Compound	Space group	Theory	Remark	Formation energy from the elements [eV/atom]
WMo3N4	C2/m	PET-OMat-S (machine-learned potential)	-	-0.43
Al2 O6 Pb1 Sn1	R32	LAK	doubtful: it includes the strain energy of another functional's geometry	-2.27
Co2 Ni1 Ru1 Si8	R3m	LAK	doubtful: it includes the strain energy of another functional's geometry	-0.19
K1 Li1 S2	P3m1	LDA	doubtful: it includes the strain energy of another functional's geometry	-1.01
triclinic nickel metavanadate	-	vdW-DF-C09	doubtful: it includes the strain energy of another functional's geometry	-2.22
AlVGe2	R3m	LDA	doubtful: it includes the strain energy of another functional's geometry	0.36
Ag2 As1 Ba2 P1	P$\bar{6}$m2	PBE+D3	-	-0.79
Ge2 S3 Sn1	I4/mmm	PBEsol	-	-0.32
Ag1 Hf1 S2	R3m	r²SCAN	-	-1.10
Ca1 P1 S1 Y1	P4/mmm	r²SCAN	-	-2.12
Al2 As1 Sb1	P$\bar{4}$m2	PET-OMAD-S (machine-learned potential)	-	-0.25
CaLaSn2O6	R32	PBE	-	-2.26
ErYAg6	R-3m	SevenNet-l3i5 (machine-learned potential)	-	-0.23
Co3 Ni2 Si10	C2/m	PBEsol	-	-0.56
MoSiC2	P63mc	revTPSS	doubtful: it includes the strain energy of another functional's geometry	0.27
Pt4TeS3Se4	P3m1	LDA	doubtful: it includes the strain energy of another functional's geometry	-0.38